* wurtzite CoO(0001) with 5.7 bridging OH per nm² (a model of cobalt's native oxide) versus amorphous Si3N4 with 4.3 NH2 and 4.3 NH per nm², initial uptake of MoF6 with no inhibitor, precursor at 10 Pa: transition-state theory on HSE06-D3(BJ)//r²SCAN+rVV10 (no better than guessing on published processes) (remark: r2SCAN+rVV10 missed its lab check on sticking probabilities; first steps on ideal surfaces, not a film's selectivity; one patch of a glass that a learned potential made; the slab has a lower form; this approach missed its lab check on selectivity; uptake on oxidised Co may be too high) log₁₀ of the uptake-rate ratio of oxidized Co to Si$_{3}$N$_{4}$ at 250 °C 0.7, log₁₀ of the uptake-rate ratio of oxidized Co to Si$_{3}$N$_{4}$ at 400 °C 1.6, log₁₀ of the uptake-rate ratio of oxidized Co to Si$_{3}$N$_{4}$ at 550 °C 2.3